At the DFT (LDA) level, In$_\text{Ti}$ in CdTiO$_3$ (Pmc2$_1$) (site fraction 1/8) (remark: doubtful: the moment doesn't fit the electron count, so bands are partly filled on this k-mesh) shows a total spin moment m$_s$ of the cell of 0.858 Bohr magnetons and a largest on-site spin moment of 0.104 Bohr magnetons.
At the Hartree-Fock level, B$_\text{C}$ in HgCoC$_4$N$_4$Se$_4$ (I$\bar{4}$) (doped with 25% boron) shows a total spin moment m$_s$ of the cell of 4 Bohr magnetons and a largest on-site spin moment of 3.547 Bohr magnetons.
At the DFT-HSE06 level, Pb$_\text{Ga}$ in Ca$_3$Ga$_2$P$_4$ (C2/c) (doped with 12.5% lead) shows a total spin moment m$_s$ of the cell of 1 Bohr magnetons and a largest on-site spin moment of 0.116 Bohr magnetons.
At the HISS level, Cl substituting for O in CuAl2O4 (Fd-3m) (12.5% Cl) shows a total spin moment m$_s$ of the cell of 1 Bohr magnetons and a largest on-site spin moment of 0.566 Bohr magnetons.
According to SOGGA, B$_\text{Si}$ in Ca$_2$GeSiN$_4$ (I$\bar{4}$) (site fraction 1/4) has a total spin moment m$_s$ of the cell of 0.963 Bohr magnetons and a largest on-site spin moment of 0.107 Bohr magnetons.
At the r2SCAN+rVV10 level, Co$_\text{Mn}$ in Cs$_2$MnF$_5$ (P4/mmm) (site fraction 1/4) (remark: not the ground state; doubtful: the moment doesn't fit the electron count, so bands are partly filled on this k-mesh) shows a total spin moment m$_s$ of the cell of 14.73 Bohr magnetons and a largest on-site spin moment of 3.319 Bohr magnetons.
At the DFT-r2SCAN level, Ta substituting for Ga in α-Ga2O3 (R-3c) (1 in 16) (remark: doubtful: the moment doesn't fit the electron count, so bands are partly filled on this k-mesh) shows a total spin moment m$_s$ of the cell of 1.482 Bohr magnetons and a largest on-site spin moment of 0.730 Bohr magnetons.
According to RS-DDH, Co$_\text{Ga}$ in hexagonal GaTe (P6$_3$/mmc) (site fraction 1/16) has a total spin moment m$_s$ of the cell of 2 Bohr magnetons and a largest on-site spin moment of 2.119 Bohr magnetons.